Computed values

Calculations on luzonite-type InGa3P4 (P-43m) with PBE0@PBE yield a calculated band gap of 2.68 eV.

When ZnO (wurtzite, P63mc) at ambient pressure is measured, the band gap is 3.37 eV. With HSE06@PBE, we obtain for wurtzite zinc oxide (P6_3mc) (at p = 2.5 GPa) a calculated min. direct gap of 2.615 eV.